First-principles data

r2SCAN meta-GGA gives Cu interstitial migration in sapphire (aluminum oxide) (path: the lowest for long-range travel, charge +2) (remark: not checked against measurements) a diffusion barrier of 2.11 eV and a pressure derivative of the migration barrier, dE_m/dP of 4.7 Å^3.
r2SCAN meta-GGA gives diffusion of the Cu vacancy along the metastable form of the coincidence interface of Al-terminated θ-CuAl2(001) with Ta-terminated WC-type TaN(0001) (matched at 3:15 surface cells, rotated by 15°, TaN strained by 0.1% and -3.7%) (remark: this method missed its lab check; an idealized interface; the clean interface may be only metastable) a ΔEm ([010]) of 0.98 eV, a ΔEm ([-100]) of 0.98 eV, a lowest-direction migration energy relative to bulk of 0.14 eV and a migration barrier in the easiest direction minus the bulk's, plus the segregation energy of -0.98 eV.
DFT (PBEsol) gives Sn migration by the vacancy mechanism in MnP-type NiSi [Pnma] (path: the lowest for long-range travel along one line, on Ni's site, paired with a vacancy of Ni) (remark: not checked against measurements) a diffusion barrier of 2.40 eV.
optB86b-vdW on r2SCAN geometries gives Mg interstitial migration in tantalum disilicide [P6222] (remark: not checked against measurements) a migration barrier Em (∥ [001]) of 1.03 eV, a migration barrier in all three dimensions of 1.09 eV and a transition-state solution energy of Mg, highest saddle, vs. elemental bulk Mg of 6.06 eV.
r2SCAN meta-GGA gives the Ru adatom on hcp Ru(10-11) (lowest-energy termination, no surface reconstruction) (remark: this method missed its lab check; uses lower magnetic states in which it wasn't relaxed) a migration energy Em for motion along [010] of 1.02 eV, a total diffusion barrier along [010] (formation energy plus migration barrier) of 1.78 eV, a migration barrier perpendicular to [010] of 1.02 eV and a diffusion activation energy EA ⊥ [010] (formation plus migration) of 1.78 eV.
r2SCAN meta-GGA predicts that Ru interstitial migration in tungsten [Pm-3n] (remark: not checked against measurements; activation energies built on it missed their lab check) has a migration barrier in all three dimensions of 0.65 eV.
DFT (PBEsol) gives Zn interstitial migration in B1 magnesia (path: the lowest for long-range travel, charge +2) (remark: not checked against measurements) a diffusion barrier of 0.79 eV, a pressure derivative of the migration barrier, dE_m/dP of 0.6 Å^3, a lowest slope of migration energy vs. tensile biaxial strain in the (001) plane among hop orientations of -255 meV/%, a biaxial strain sensitivity of the activation energy for migration, (001) plane, tension positive, signed maximum over orientations of 116 meV/%, a smallest signed change in migration barrier per unit tensile strain over all orientations, uniaxial stress along [110] of -150 meV/% and a largest (most positive) strain coefficient of the migration energy among orientations, under uniaxial tension along [110] of 55 meV/%.
DFT (PBEsol) gives the Ir adatom on the Ir/Si-terminated (010) surface of MnP-type IrSi (unreconstructed) (remark: the same calculation in r2SCAN missed its lab check on pure metals' adatoms; the perfect crystal would probably distort at 0 K; this ideal face wouldn't be stable in equilibrium; the crystal distorts easily, so it may depend on the cell) a migration energy Em for motion along [100] of 1.39 eV.
r2SCAN meta-GGA gives diffusion of the Si vacancy along the coincidence interface of C54 TiSi2(001) with bcc Ta(110) (matched at 6:15 surface cells, rotated by 10.7°, Ta strained by 1.6% and 0.2%, with a the shortest axis and c the longest) (remark: this method missed its lab check; an idealized interface) a ΔEm ([110]) of 1.78 eV, an activation energy for in-plane migration normal to [110] of 1.78 eV, a lowest-direction migration energy relative to bulk of 1.39 eV and a migration barrier in the easiest direction minus the bulk's, plus the segregation energy of -0.61 eV.
optB86b-vdW on r2SCAN geometries predicts that vacancy-assisted Ru migration in tungsten carbide [P-6m2] (substitutional on the C site, paired with V_C) (remark: not checked against measurements; an upper bound; activation energies built on it missed their lab check) has an activation energy for migration within the (001) plane of 3.60 eV, an upper bound on the migration barrier for three-dimensional diffusion of 5.01 eV and a highest saddle-point energy for solute jumps, relative to the most stable solute–vacancy pair of 1.80 eV.
RPBE on r2SCAN geometries gives Al interstitial migration in molybdenum mononitride [Pnma] (cell edges ordered b < c < a) (remark: not checked against measurements; the perfect host can distort, which makes this less sure) a migration barrier Em (∥ [010]) of 2.04 eV, a migration barrier in all three dimensions of 2.34 eV and a transition-state solution energy of Al, highest saddle, vs. elemental bulk Al of 8.19 eV.
optB86b-vdW on r2SCAN geometries gives Cu migration by the interstitial mechanism in TaC [Fm-3m] (remark: not checked against measurements) a migration barrier in all three dimensions of 2.36 eV and a transition-state solution energy of Cu, highest saddle, vs. elemental bulk Cu of 8.76 eV.
DFT (PBEsol) predicts that the Al adatom on Al-terminated θ-CuAl2(001) (lowest-energy termination, no surface reconstruction) (remark: the same calculation in r2SCAN missed its lab check on pure metals' adatoms) has an Em of 0.50 eV, an activation energy Q for diffusion, formation plus migration, at exact stoichiometry and 300 °C of 1.03 eV and a migration barrier counted from the lowest metastable state on its path of 0.08 eV.
DFT (PBEsol) predicts that the Mo–vacancy pair moving on the Co sublattice in α-cobalt (path: the lowest for long-range travel) has a diffusion barrier of 1.13 eV.
r2SCAN meta-GGA predicts that diffusion of the Si self-interstitial along the coincidence interface of C54 TiSi2(001) with Si-terminated 3C-SiC(111) (coincidence cell of 3:7 surface cells, in-plane misorientation 10.7°, SiC slab strained by 1.6% and 1%, a axis shortest and c axis longest) (remark: this method missed its lab check; an idealized interface; may depend on the cell's width) has a ΔEm ([110]) of 0.95 eV, an activation energy for in-plane migration normal to [110] of 0.95 eV, a lowest-direction migration energy relative to bulk of 0.89 eV and a migration barrier in the easiest direction minus the bulk's, plus the segregation energy of 0.18 eV.
RPBE predicts that diffusion of the interstitial O in bulk CsCl-type NiAl (remark: not checked against measurements) has a migration barrier Em of 0.09 eV.
DFT (PBEsol) gives an adsorbed calcium atom on the Ca-terminated surface of (001)-oriented I4/mmm Al4Ca (lowest-energy termination, no surface reconstruction) (remark: the same calculation in r2SCAN missed its lab check on pure metals' adatoms; this ideal face wouldn't be stable in equilibrium) an Em of 0.29 eV and an activation energy Q for diffusion, formation plus migration, at exact stoichiometry and 300 °C of 3.03 eV.
RPBE gives the Si vacancy on Si-terminated fluorite NiSi2(311) (lowest-energy termination, no surface reconstruction) (remark: the same calculation in r2SCAN missed its lab check on pure metals' adatoms; a lower form of the defect may exist; this ideal face wouldn't be stable in equilibrium) a migration energy Em for motion along [0-11] of 0.74 eV and a migration barrier perpendicular to [0-11] of 1.09 eV.
RPBE gives the Mo adatom on bcc Mo(321) (ideal cut) (remark: the same calculation in r2SCAN missed its lab check) a migration energy Em for motion along [-111] of 0.64 eV, a total diffusion barrier along [-111] (formation energy plus migration barrier) of 1.20 eV, a migration barrier perpendicular to [-111] of 1.53 eV and a diffusion activation energy EA ⊥ [-111] (formation plus migration) of 2.08 eV.
DFT (PBEsol) gives an isolated Al adatom on cubic L1_2 Al3Li(111) with mixed Al/Li termination (surface atoms displaced to the lowest-energy structure found in the as-cut cell) (remark: the same calculation in r2SCAN missed its lab check on pure metals' adatoms; its lowest form is Al on Li's site plus Li adatom; this form of the face wouldn't be stable in equilibrium) a migration energy Em for motion along [10-1] of 1.09 eV, an Arrhenius activation energy for diffusion (formation + migration) in direction [10-1], stoichiometric material at 300 °C of 1.47 eV, an Em along [10-1] (from the lowest metastable state on the path) of 0.67 eV, a migration barrier perpendicular to [10-1] of 1.09 eV, an activation energy for diffusion perpendicular to [10-1] (formation + migration), stoichiometric crystal at 300 °C of 1.47 eV and an Em across [10-1] (from the lowest metastable state on the path) of 0.67 eV.
DFT (PBEsol) gives N interstitial migration in 3C-silicon carbide (path: the lowest for long-range travel, charge +1) (remark: a change of spin could lower the barrier; not checked against measurements) a diffusion barrier of 2.20 eV, a pressure derivative of the migration barrier, dE_m/dP of -1.6 Å^3, a lowest slope of migration energy vs. tensile biaxial strain in the (001) plane among hop orientations of -49 meV/%, a biaxial strain sensitivity of the activation energy for migration, (001) plane, tension positive, signed maximum over orientations of 185 meV/%, a smallest signed change in migration barrier per unit tensile strain over all orientations, uniaxial stress along [110] of -62 meV/% and a largest (most positive) strain coefficient of the migration energy among orientations, under uniaxial tension along [110] of 122 meV/%.
r2SCAN meta-GGA gives the Si adatom on Si/Ti-terminated C54 TiSi2(100) (ideal cut, with a the shortest axis and c the longest) (remark: this method missed its lab check on pure metals' adatoms; a lower path may exist; this ideal face wouldn't be stable in equilibrium; the path runs obliquely to this direction) a migration energy Em for motion along [0-11] of 1.35 eV and a migration barrier perpendicular to [0-11] of 1.35 eV.
RPBE predicts that the Si vacancy on Ca/Si-terminated R-3m CaSi2(11-20) (top atoms shifted to the lowest form found in the cut's own cell) (remark: the same calculation in r2SCAN missed its lab check on pure metals' adatoms; uses lower magnetic states in which it wasn't relaxed; this form of the face wouldn't be stable in equilibrium; the path runs obliquely to this direction) has a migration energy Em for motion along [1-10] of 1.58 eV and a migration barrier perpendicular to [1-10] of 1.58 eV.
HSE06 hybrid DFT gives Sb interstitial migration in cubic diamond (carbon) (path: the lowest for long-range travel, charge 0) a diffusion barrier of 6.03 eV.
DD-PBE0 gives diffusion of the Ge interstitial or interstitialcy along the Σ5 (310)[001] symmetric tilt grain boundary in diamond-cubic Si (charge 0) (remark: not checked against measurements) a ΔEm ([1-30]) of 0.76 eV.
optB86b-vdW on r2SCAN geometries gives Ru interstitial migration in divanadium nitride [P-31m] (remark: not checked against measurements) an activation energy for migration within the (001) plane of 1.89 eV, a migration barrier in all three dimensions of 2.67 eV and a transition-state solution energy of Ru, highest saddle, vs. elemental bulk Ru of 6.60 eV.
RPBE gives the Al adatom on Al-terminated L12 Al3Sc(210) (lowest-energy termination, no surface reconstruction) (remark: the same calculation in r2SCAN missed its lab check on pure metals' adatoms; this ideal face wouldn't be stable in equilibrium) a migration energy Em for motion along [001] of 0.11 eV, a migration barrier perpendicular to [001] of 1.60 eV and an Em across [001] (from the lowest metastable state on the path) of 1.52 eV.
RPBE on r2SCAN geometries predicts that Co vacancy (v(Co)) diffusion in cobalt disilicide [Fm-3m] (host-atom diffusion) (remark: not checked against measurements; activation energies built on it missed their lab check) has a migration barrier in all three dimensions of 2.30 eV.
optB86b-vdW on r2SCAN geometries gives vacancy-assisted Cu migration in ditantalum nitride [P-31m] (substitutional on the Ta site, paired with V_Ta) (remark: not checked against measurements; activation energies built on it missed their lab check) an activation energy for migration within the (001) plane of 3.21 eV, an upper bound on the migration barrier for three-dimensional diffusion of 3.33 eV and a highest saddle-point energy for solute jumps, relative to the most stable solute–vacancy pair of 3.10 eV.
RPBE gives the Cu–vacancy pair moving on the Ta sublattice in body-centered cubic tantalum metal (path: the lowest for long-range travel) a diffusion barrier of 0.95 eV.
r2SCAN meta-GGA gives H migration by the interstitial mechanism in α-quartz GeO2 [P3121] (path: the lowest for long-range travel, charge +1) (remark: not checked against measurements) a diffusion barrier of 0.29 eV.
r2SCAN meta-GGA predicts that the Fe–vacancy pair moving on the In sublattice in bixbyite indium(III) oxide [Ia-3] (path: the lowest for long-range travel, charge -3) (remark: not checked against measurements) has a diffusion barrier of 1.91 eV.